First-principles data

| crystal | space group | case | theory | result |
|---|---|---|---|---|
| H4Si3O4 | P21 | (100) surface | learned potential, on a structure that it relaxed and DFT didn't | H2O adsorption energy from a machine learning potential (structure relaxed with that potential, not DFT) -0.28 eV |
| Ni5Pt3O12 | R3c | (0001) surface, slab: large | learned potential, on a structure that it relaxed and DFT didn't | H2O adsorption energy from a machine learning potential (structure relaxed with that potential, not DFT) -1.08 eV; NH3 adsorption energy from a machine learning potential (structure relaxed with that potential, not DFT) -1.38 eV; MLIP adsorption energy difference (H2O minus NH3) on an MLIP-relaxed structure without DFT relaxation 0.30 eV |